Cl-substituted hydroxylated MgO(111) (13.1 bridging OH/nm² before substitution, 13.1 OH/nm² replaced), 0.92 nm² surface cell
functional: HSE06//r2SCAN+rVV10
remark: a rebuilt layer, which a real surface needn't reach
shift of the vacuum level from the unmodified surface (against the potential deep in the slab): 4.33 eV

initially adsorbate-free β-Si3N4(0001) surface in a rearranged configuration, carrying adsorbed H at 18.7/nm², 1.50 nm² surface cell
functional: HSE06//r2SCAN+rVV10
remark: a rebuilt layer, which a real surface needn't reach
shift of the vacuum level from the unmodified surface (against the potential deep in the slab): -1.28 eV

diamond(100)-(2×1):H (one H on each dimer atom) with 2.0 HCl/nm² adsorbed, 1.01 nm² surface cell
functional: rev-vdW-DF2//r2SCAN+rVV10
remark: a rebuilt layer, which a real surface needn't reach; r2SCAN+rVV10 missed its lab check on level shifts
shift of the vacuum level from the unmodified surface (against the potential deep in the slab): 0.67 eV

rearranged, initially bare monoclinic ZrO2(001) surface in which 0.9 O atoms per nm² have each been replaced by 2 Br, 1.07 nm² surface cell
functional: rev-vdW-DF2//r2SCAN+rVV10
shift of the vacuum level from the unmodified surface (against the potential deep in the slab): 0.29 eV